r²SCAN+U+rVV10 predicts that Cl5 Rb2 S1 W1 [I4mm, tetragonal] has an electron density of states mass of 4.1 m_e, an effective density of conduction states at 300 K of 2.1e+20 per cm³, a distance to the next conduction band of its spin of 0.06 eV, a hole mass of 15 m_e, a hole density of states mass of 8.3 m_e and an effective density of valence states at 300 K of 6e+20 per cm³.
DFT-r2SCAN gives C1 Co1 Dy1 [P42/mmc, tetragonal] a states at the Fermi level per eV per atom of its element (Dy 5d) of 0.079, a states at the Fermi level per eV per atom of its element (Co 3d) of 0.52 and a states at the Fermi level per eV per atom of its element (C 2p) of 0.086.